First-principles data

compound & space group & case & functional & remark & result \\
\hline
zinc blende GaN with Ca on 16.7% of the cation sites and Ge on 16.7% of the cation sites & - & stress-free, one quasi-random Ga32Ca8Ge8N48 cell & HSE06 on r2SCAN+rVV10 geometries & this method missed its lab check & calculated band gap E_g (counting any defect levels) 2.25 eV \\
the gas-phase reaction MoF6 + cyclo[CH2SiH2CH2SiH2] → Mo(CH2SiH2CH2SiH2F)F5 & - & second reactant: a molecular model of a carbosilane ring of two Si; surface modeled: a low-k organosilicate & ωB97X-D3(BJ) & - & length of the reacting Mo–F bond in the first reactant 1.82 Å; Mo–F Mayer bond order in the first reactant (reacting bond) 0.97; Hirshfeld charge of Mo in the first reactant 1.15 e; length of the reacting Si–C bond in the second reactant 1.89 Å; BO_Mayer(Si–C) of the reacting bond in reactant 2 1.03; Hirshfeld charge q(Si) at the reaction centre of the second reactant 0.34 e \\
an isolated pair of neutral N and Nb atoms & - & lowest electronic state found, positive if the Nb end is positive & scalar-relativistic r2SCAN & - & dipole moment μ at an interatomic distance of 0.15 Å 2.59 D; dipole moment μ at an interatomic distance of 0.2 Å 2.51 D; dipole moment μ at an interatomic distance of 0.25 Å 0.23 D; dipole moment μ at an interatomic distance of 0.3 Å 0.43 D; dipole moment μ at an interatomic distance of 0.35 Å 0.73 D; dipole moment μ at an interatomic distance of 0.4 Å 0.80 D \\
3C-SiC & F-43m & Fe on Si's site, charge -1, 5 unpaired electrons, no free-carrier scattering, 1e20 defects/cm³ & r2SCAN + T-matrix and Boltzmann transport & this method missed its lab check on dopants that give free carriers; leaves out scattering by the defect's spin or reorientation; may not be converged in the phonon mesh & lattice thermal conductivity κ_L at 300 K in the mass-only approximation for defect scattering 323 W/m·K \\